DFT results

Within LDA (VWN), tetragonal NpFe$_2$Si$_2$ [I4/mmm, #139] (under biaxial strain of +4.5% in the (001) plane) is found to have a net magnetization of 0.57 μB/atom.
tetragonal manganese aluminum [P4/mmm, #123] (spin-parallel state) was studied in HSEsol, where its net magnetization equals 1.65 μB/atom.